{"compound": "H-covered Si(001)-2×1", "system": "reaction PH3(g) + H* → PH2* + H2(g) (exchange with a surface group; the two bonds swap partners) at a surface Ge atom next to Si, lateral cell area of 2.36 nm²", "method": "ωB97M-V//r2SCAN+rVV10 with a CCSD(T) cluster correction", "remark": "not checked against measurements", "adsorption energy of the reactant before it reacts (negative values mean binding) [eV]": -0.28, "ΔE_rxn from the separated reactants to the separated products [eV]": -0.28, "energy of the adsorbed products relative to the separated reactants, before desorption [eV]": -0.32, "E_des of the gaseous product [eV]": 0.04}
{"compound": "Si(100)-(2×1), with one H on each dimer atom", "system": "etch step (*Si)2SiF2 + HF(g) → (*Si)SiF3 + *SiH (HF breaking the Si-Si back bond; once the site has reacted with 1 HF), 1.18 nm² cell", "method": "rev-vdW-DF2//r2SCAN+rVV10", "remark": "not checked against measurements", "ΔE_ads before reaction (negative if bound) [eV]": -0.25, "energy of reaction, separated reactants to product [eV]": -1.11}
{"compound": "amorphous SiO2 slab terminated with OH at an areal density of 4.1 nm⁻²", "system": "etch step (*O)2SiF2 + H2(g) → (*O)SiHF2 + *OH (H2 breaking the Si-O back bond; once the site has reacted with 1 HF), at the silicon atom that originally has 1.57 and 1.58 Å Si-F bonds and 1.60 and 1.61 Å Si-O bonds, losing the 1.61 Å bond, 1.45 nm² per cell", "method": "HSE06-D3(BJ)//r2SCAN+rVV10 with a ωB97M-V cluster correction", "remark": "not checked against measurements; one patch of a glass that a learned potential made; one site of one small amorphous model; the surface is metastable, as it has a lower form", "ΔE_ads prior to reaction (< 0 when bound) [eV]": -0.05, "relative energy of the product (separated reactants = 0) [eV]": 0.74}